DFT results

r2SCAN+rVV10 predicts that CsRb3Ag2Bi2 in Pm has an effective hole mass parallel to b of 2.6 m₀, a hole mass along an axis tilted 7° from [101] of 2.7 m₀ and a hole mass along an axis tilted 12° from [10−1] of 5.4 m₀. r2SCAN predicts that Sr3H5Br in Cmcm has a mh* along a of 0.60 m₀, an effective hole mass along the crystallographic c axis of 0.61 m₀ and an effective hole mass parallel to b of 8.8 m₀. r2SCAN predicts that CoSc7Cl12 in R-3 has a hole eff. mass (ab plane) of 3.5 m₀ and an effective hole mass along the crystallographic c axis of 4.6 m₀. r2SCAN+rVV10 gives Cd(NH3)2B6O10N2H6 in Fdd2 a mh* along a of 3.6 m₀, an effective hole mass parallel to b of 4.2 m₀ and an effective hole mass along the crystallographic c axis of 4.8 m₀. r2SCAN gives Li2MnRhO6 in C2 an effective hole mass parallel to b of 1.4 m₀ and a mh* along a of 1.6 m₀. r2SCAN+rVV10 predicts that UHICl in R3m has a hole eff. mass (ab plane) of 20 m₀. r2SCAN+rVV10 gives CaGeTe2 in P4/mmm a hole eff. mass (ab plane) of 0.090 m₀ and an effective hole mass along the crystallographic c axis of 0.27 m₀. r2SCAN gives CaTcO4 in I41/a a hole eff. mass (ab plane) of 5.8 m₀. r2SCAN predicts that Na3Yb2(BO3)3 in Amm2 has a mh* along a of 2.0 m₀, an effective hole mass along the crystallographic c axis of 3.8 m₀ and an effective hole mass parallel to b of 8.8 m₀. r2SCAN+U gives MnInCl2F in P4/mmm a hole eff. mass (ab plane) of 0.52 m₀ and an effective hole mass along the crystallographic c axis of 0.46 m₀. r2SCAN predicts that PbVSbO6 in P312 has a hole eff. mass (ab plane) of 0.87 m₀ and an effective hole mass along the crystallographic c axis of 0.50 m₀. r2SCAN+rVV10 predicts that Tl2YGaCl6 in R-3 has a hole eff. mass (ab plane) of 1.4 m₀ and an effective hole mass along the crystallographic c axis of 2.8 m₀. r2SCAN+rVV10 predicts that K2SeCl4 in I4/mmm has a hole eff. mass (ab plane) of 6.9 m₀ and an effective hole mass along the crystallographic c axis of 17 m₀. r2SCAN+rVV10 predicts that C6H26N4O10S2 in P-1 has a hole mass along an axis tilted 2° from [101] of 22 m₀ and a hole effective mass at 10° from the normal to the ac plane of 33 m₀. r2SCAN+rVV10 gives C6H8Mn3O10P2 in P21/c an effective hole mass parallel to b of 2.6 m₀, a mh at 2° to [001] of 2.9 m₀ and a valence-band hole effective mass at an angle of 2° to the reciprocal axis a* of 19 m₀. r2SCAN predicts that Ba3ZrNb4O15 in P4bm has an effective hole mass along the crystallographic c axis of 0.23 m₀. r2SCAN gives K2Hf(AsO4)2 in P-3 a hole eff. mass (ab plane) of 14 m₀ and an effective hole mass along the crystallographic c axis of 7.2 m₀. r2SCAN+rVV10 predicts that YUS4 in C2/m has a mh* along a of 28 m₀. r2SCAN gives Li2SiOS2 in Cmc21 a mh* along a of 0.80 m₀, an effective hole mass along the crystallographic c axis of 1.6 m₀ and an effective hole mass parallel to b of 4.1 m₀. r2SCAN+U predicts that NH4MnF3 in Pnma has a mh* along a of 5.6 m₀ and an effective hole mass along the crystallographic c axis of 6.2 m₀. r2SCAN+rVV10 predicts that Na3ScPu2Se6 in C2/m has an effective hole mass parallel to b of 0.30 m₀, a hole effective mass at 4° from the a axis of 0.78 m₀ and a valence-band hole effective mass at an angle of 4° to the reciprocal axis c* of 6.2 m₀. r2SCAN gives Ba2CaWN4 in Pbca a mh* along a of 4.0 m₀, an effective hole mass parallel to b of 6.7 m₀ and an effective hole mass along the crystallographic c axis of 7.1 m₀. r2SCAN predicts that CaBi2O3(TeO3) in R3 has a hole eff. mass (ab plane) of 0.89 m₀ and an effective hole mass along the crystallographic c axis of 3.2 m₀. r2SCAN+U gives NiGa2GeO6 in C2/c an effective hole mass parallel to b of 3.7 m₀, a hole mass along an axis tilted 15° from [10−1] of 7.7 m₀ and a hole mass along an axis tilted 17° from [101] of 22 m₀. r2SCAN gives Ag2BiSbS4 in Imma an effective hole mass along the crystallographic c axis of 0.22 m₀, an effective hole mass parallel to b of 0.77 m₀ and a mh* along a of 0.98 m₀. r2SCAN predicts that Tl2Ag2NpS4 in C2/m has an effective hole mass parallel to b of 0.59 m₀, a hole effective mass at 3° from the a axis of 1.6 m₀ and a valence-band hole effective mass at an angle of 3° to the reciprocal axis c* of 7.9 m₀. r2SCAN+U gives La2NiGeO6 in C2/m a mh* normal to the bc plane of 0.85 m₀, an effective hole mass along the crystallographic c axis of 1.8 m₀ and an effective hole mass parallel to b of 1.9 m₀. r2SCAN+rVV10 predicts that C16H18OS in P-1 has a valence-band hole effective mass at an angle of 4° to the reciprocal axis a* of 7.8 m₀ and a mh* (2° from b) of 15 m₀. r2SCAN+rVV10 gives K3Pb2PaS6 in C2/m a mh* along a of 0.67 m₀ and an effective hole mass parallel to b of 0.69 m₀. r2SCAN+rVV10 predicts that K2MgBr3F in Immm has a mh* along a of 0.53 m₀, an effective hole mass parallel to b of 4.9 m₀ and an effective hole mass along the crystallographic c axis of 9.2 m₀. r2SCAN+rVV10 predicts that Ca2AuP in R-3m has a hole eff. mass (ab plane) of 2.8 m₀ and an effective hole mass along the crystallographic c axis of 1.7 m₀. r2SCAN gives wolframite-type MgMoO4 in P2/c a mh at 23° to [001] of 1.9 m₀, a valence-band hole effective mass at an angle of 23° to the reciprocal axis a* of 3.0 m₀ and an effective hole mass parallel to b of 5.5 m₀.